Compound  Symmetry  Method  Remark  Result
SrMg$_2$NiF$_8$  P2/m, monoclinic  DFT (PBEsol)  -  modulus of rigidity (Hill average) 34.04 GPa; Young's modulus (Voigt–Reuss–Hill average) 90.48 GPa; maximum site-projected spin moment 1.691 μB; ν (Hill average) 0.329; polycrystalline P-wave velocity 5.966 km s⁻¹; polycrystalline shear wave velocity 3.011 km s⁻¹
In$_6$GaAs$_7$  R3, rhombohedral  DFT (PBEsol)  -  modulus of rigidity (Hill average) 27.78 GPa; Young's modulus (Voigt–Reuss–Hill average) 71.72 GPa; elastic stiffness coefficient c$_{11}$ 99.93 GPa; elastic stiffness coefficient c$_{12}$ 38.88 GPa; elastic stiffness coefficient c$_{13}$ 32.73 GPa; elastic stiffness coefficient c$_{33}$ 106.5 GPa
Au4AgGa  Cmmm  MACE-MPA-0 (machine-learned potential)  -  modulus of rigidity (Hill average) 12.59 GPa; Young's modulus (Voigt–Reuss–Hill average) 36.34 GPa; ν (Hill average) 0.444; polycrystalline P-wave velocity 2.873 km s⁻¹; polycrystalline shear wave velocity 0.915 km s⁻¹; Θ$_D$ (elastic) 118.8 K
MoO$_2$ (molybdenum dioxide)  R3m, rhombohedral  MACE-MPA-0+D3(BJ) (machine-learned potential)  -  modulus of rigidity (Hill average) 28.51 GPa; Young's modulus (Voigt–Reuss–Hill average) 69.98 GPa; elastic stiffness coefficient c$_{11}$ 206.6 GPa; elastic stiffness coefficient c$_{12}$ 84.11 GPa; elastic stiffness coefficient c$_{13}$ -11.57 GPa; elastic stiffness coefficient c$_{33}$ 32.00 GPa
AuCuIn2Pb4  P3m1  PET-MAD-S 1.6 (machine-learned potential)  -  modulus of rigidity (Hill average) 13.58 GPa; Young's modulus (Voigt–Reuss–Hill average) 37.36 GPa; elastic stiffness coefficient c$_{11}$ 64.28 GPa; elastic stiffness coefficient c$_{12}$ 40.34 GPa; elastic stiffness coefficient c$_{13}$ 42.48 GPa; elastic stiffness coefficient c$_{33}$ 72.82 GPa
CaLiP  P6$_3$/mmc, hexagonal  PET-OMat-S (machine-learned potential)  -  modulus of rigidity (Hill average) 40.98 GPa; Young's modulus (Voigt–Reuss–Hill average) 96.69 GPa; elastic stiffness coefficient c$_{11}$ 117.1 GPa; elastic stiffness coefficient c$_{12}$ 26.16 GPa; elastic stiffness coefficient c$_{13}$ 25.57 GPa; elastic stiffness coefficient c$_{33}$ 74.17 GPa
Sc$_2$PbZrO$_6$  R3, rhombohedral  SevenNet-l3i5+D3(BJ) (machine-learned potential)  -  modulus of rigidity (Hill average) 55.57 GPa; Young's modulus (Voigt–Reuss–Hill average) 146.9 GPa; elastic stiffness coefficient c$_{11}$ 245.5 GPa; elastic stiffness coefficient c$_{12}$ 127.5 GPa; elastic stiffness coefficient c$_{13}$ 86.53 GPa; elastic stiffness coefficient c$_{33}$ 175.3 GPa
Mn$_3$FeCo$_4$  P4/mmm, tetragonal  MEAM (force field)  -  modulus of rigidity (Hill average) 41.59 GPa; Young's modulus (Voigt–Reuss–Hill average) 116.0 GPa; elastic stiffness coefficient c$_{11}$ 194.2 GPa; elastic stiffness coefficient c$_{12}$ 186.6 GPa; elastic stiffness coefficient c$_{13}$ 172.0 GPa; elastic stiffness coefficient c$_{33}$ 213.2 GPa
RhCo2Pt2  C2/m  MACE-MPA-0 (machine-learned potential)  -  modulus of rigidity (Hill average) 103.5 GPa; Young's modulus (Voigt–Reuss–Hill average) 271.0 GPa; ν (Hill average) 0.309; polycrystalline P-wave velocity 5.042 km s⁻¹; polycrystalline shear wave velocity 2.650 km s⁻¹; Θ$_D$ (elastic) 368.1 K
In$_2$AgSb  P4/mmm, tetragonal  PET-OMat-S (machine-learned potential)  doubtful: it relaxed to a cell whose proportions differ from the given one's by over 8%  modulus of rigidity (Hill average) 4.19 GPa; Young's modulus (Voigt–Reuss–Hill average) 12.22 GPa; elastic stiffness coefficient c$_{11}$ 58.32 GPa; elastic stiffness coefficient c$_{12}$ 53.44 GPa; elastic stiffness coefficient c$_{13}$ 41.96 GPa; elastic stiffness coefficient c$_{33}$ 65.91 GPa
Sc$_4$TiMnCo$_6$  P$\bar{3}$m1, trigonal  PET-OMat-S (machine-learned potential)  -  modulus of rigidity (Hill average) 45.89 GPa; Young's modulus (Voigt–Reuss–Hill average) 122.8 GPa; elastic stiffness coefficient c$_{11}$ 204.8 GPa; elastic stiffness coefficient c$_{12}$ 76.20 GPa; elastic stiffness coefficient c$_{13}$ 90.16 GPa; elastic stiffness coefficient c$_{33}$ 216.2 GPa
Y$_4$SnBiS$_2$  P2/m, monoclinic  PET-OMAD-S (machine-learned potential)  -  modulus of rigidity (Hill average) 36.70 GPa; Young's modulus (Voigt–Reuss–Hill average) 94.67 GPa; ν (Hill average) 0.290; polycrystalline P-wave velocity 4.442 km s⁻¹; polycrystalline shear wave velocity 2.417 km s⁻¹; Θ$_D$ (elastic) 275.7 K